tetragonal Ca3HgTl in I4mm; DFT (PBEsol); magnetic moment 0.0 μB/atom
benitoite-type KZnP3O9; r2SCAN0; magnetic moment 0.0 μB/atom
rhombohedral MnInGaO4 in R3m; r2SCAN+U; magnetic moment 0.0 μB/atom
tetragonal KBr·2H2O in I-42d; r2SCAN meta-GGA; magnetic moment 0.0 μB/atom
orthorhombic RbSnCl3 in Pnma; r2SCAN+rVV10; magnetic moment 0.0 μB/atom
Ta2MoRh in Fm-3m; DFT (PBE); magnetic moment 0.0 μB/atom
hexagonal Cs2Mo6Te3S3 in P-62m; r2SCAN+rVV10; magnetic moment 0.0 μB/atom
cubic MgAg2In in Fm-3m; r2SCAN meta-GGA; magnetic moment 0.0 μB/atom
rhombohedral Li2TcBr6 in R-3; r2SCAN+rVV10; magnetic moment 0.0 μB/atom
orthorhombic CaLaCuSe2S in Cmcm; r2SCAN+rVV10; magnetic moment 0.0 μB/atom
hexagonal Ba2Ni2Cl in P-6m2; r2SCAN meta-GGA (remark: the magnetic order is undecided); magnetic moment 0.1 μB/atom
monoclinic Li15Lu16AuO32 in Cm; HSE06 hybrid DFT; magnetic moment 0.0 μB/atom